Calculated properties

orthorhombic Mo2WNb in Immm | r2SCAN | incompressibility: 258 GPa
trigonal RbScSe2O8 in P-3 | r²SCAN shifted to the HSE06 gap | direct absorption edge (α = 1 μm⁻¹): 6.35 eV | calculated optical absorption onset relative to Eg: 0.08 eV | direct absorption edge (α = 10 μm⁻¹): 6.64 eV | direct absorption coefficient at 589 nm: 0.00 per μm | maximum theoretical PV efficiency for a 0.5-micrometer-thick absorber (direct absorption only): 0.0 %
monoclinic Y2BC in C2/m | r²SCAN+rVV10 | average partial charge on yttrium by Bader partitioning: 1.40 e | average partial charge on boron by Bader partitioning: -0.18 e | average partial charge on carbon by Bader partitioning: -2.51 e
monoclinic CrCuSrSe3 in P21/m | r2SCAN | mean Bader basin volume V_Bader of Sr: 19.0 Å³ | mean Bader basin volume V_Bader of Cu: 13.0 Å³ | mean Bader basin volume V_Bader of Cr: 11.0 Å³ | mean Bader basin volume V_Bader of Se: 29.4 Å³
monoclinic VNbSb4 in Cm | r2SCAN | density of states at the Fermi energy including spin-orbit interaction: 0.16 per eV per atom
MnPd5Au6 in Cmmm | r2SCAN | ρ × λ (worst axis): 15.5 ×10⁻¹⁶ Ω m² | charge-current spin polarization Pj: 19 %
CuPt-ordered InSb0.5As0.5 | r²SCAN+rVV10 | centroid of the occupied Sb 5p PDOS (EF = 0): -2.56 eV | 4s-projected electron count per As site in the occupied bands: 1.5 | centroid of the occupied As 4s PDOS (EF = 0): -11.02 eV | 4p-projected electron count per As site in the occupied bands: 3.7 | centroid of the occupied As 4p PDOS (EF = 0): -2.95 eV
orthorhombic NiY2La in Pnma | r2SCAN | mean Bader basin volume V_Bader of La: 30.1 Å³ | mean Bader basin volume V_Bader of Y: 25.7 Å³ | mean Bader basin volume V_Bader of Ni: 31.0 Å³
monoclinic Lu2YbPo4 in P2/m | r²SCAN+rVV10 | volume per atom: 34.5 Å^3/atom
tetragonal Zn2ZrY3 in P4/mmm | r2SCAN | 4d-projected electron count per Y site in the occupied bands: 2.4 | centroid of the occupied Y 4d PDOS (EF = 0): -1.47 eV | 4d-projected electron count per Zr site in the occupied bands: 3.1 | centroid of the occupied Zr 4d PDOS (EF = 0): -0.90 eV | 3d-projected electron count per Zn site in the occupied bands: 9.9 | centroid of the occupied Zn 3d PDOS (EF = 0): -7.21 eV
orthorhombic ordered Hg0.25Zn0.75O in Pmn21 | r2SCAN | average partial charge on mercury by Bader partitioning: 0.93 e | average partial charge on zinc by Bader partitioning: 1.29 e | average partial charge on oxygen by Bader partitioning: -1.20 e
triclinic Cu8Ba8O19 in P1 | r2SCAN | ΔEf: -1.76 eV atom⁻¹
tetragonal GaPtV2 in P4/mmm | r2SCAN | EFG tensor eigenvalue Vzz for V: 2.63 ×10²¹ V/m² | EFG asymmetry parameter η at the V site: 0.12 | magnitude of e²qQ/h at the V site: 3.31 MHz | highest-frequency V NQR line: 0.707 MHz | EFG tensor eigenvalue Vzz for Ga: -4.47 ×10²¹ V/m² | EFG asymmetry parameter η at the Ga site: 0.00
tetragonal Bi3Pd12Mg in P4/mmm | r2SCAN | 4d-projected electron count per Pd site in the occupied bands: 9.4 | centroid of the occupied Pd 4d PDOS (EF = 0): -2.84 eV | 6s-projected electron count per Bi site in the occupied bands: 1.7 | centroid of the occupied Bi 6s PDOS (EF = 0): -11.45 eV | 6p-projected electron count per Bi site in the occupied bands: 2.9 | centroid of the occupied Bi 6p PDOS (EF = 0): -4.78 eV
orthorhombic Ni2VB4 in Immm | r2SCAN | interband part of Im ε(ω) at a photon energy of 3 eV: 13 | interband part of Im ε(ω) at a photon energy of 5 eV: 9.9
Ba2MgAg3Ga4 in P-4m2 | r2SCAN | average partial charge on barium by Bader partitioning: 1.25 e | average partial charge on magnesium by Bader partitioning: 1.37 e | average partial charge on silver by Bader partitioning: -0.68 e | average partial charge on gallium by Bader partitioning: -0.46 e